{"compound": "Nb₂V₃Rh", "space_group": "P6₃/mmc", "method": "r²SCAN", "interband ε2 (3 eV)": 18, "interband ε2 (5 eV)": 12}
{"compound": "Sc₂IrPt₃Ge₄", "space_group": "P4̄m2", "method": "r²SCAN", "interband ε2 (3 eV)": 14, "interband ε2 (5 eV)": 8.6}
{"compound": "SrNi₂Si₂N", "space_group": "I4/mmm", "method": "r²SCAN", "interband ε2 (3 eV)": 7.1, "interband ε2 (5 eV)": 6.4}
{"compound": "Ca₂PdP", "space_group": "P2₁/m", "method": "r²SCAN", "interband ε2 (0.5 eV)": 12, "interband ε2 (0.75 eV)": 3.1, "interband ε2 (1 eV)": 4.1, "interband ε2 (1.25 eV)": 8.9, "interband ε2 (1.5 eV)": 10, "interband ε2 (2 eV)": 12}
{"compound": "Cr2NiRh5", "space_group": "I4/mmm", "method": "r²SCAN", "interband ε2 (0.5 eV)": 108, "interband ε2 (0.75 eV)": 59, "interband ε2 (1 eV)": 41, "interband ε2 (1.25 eV)": 40, "interband ε2 (1.5 eV)": 40, "interband ε2 (2 eV)": 35}
{"compound": "BaMnGa₂Ge", "space_group": "P4/mmm", "method": "r²SCAN", "interband ε2 (3 eV)": 19, "interband ε2 (5 eV)": 6.0}
{"compound": "La₃Ga₄Si₄", "space_group": "C2/m", "method": "r²SCAN", "interband ε2 (3 eV)": 17, "interband ε2 (5 eV)": 8.1}
{"compound": "Ti2FeCo", "space_group": "P4/mmm", "method": "r²SCAN", "interband ε2 (0.5 eV)": 15, "interband ε2 (0.75 eV)": 17, "interband ε2 (1 eV)": 20, "interband ε2 (1.25 eV)": 19, "interband ε2 (1.5 eV)": 22, "interband ε2 (2 eV)": 24}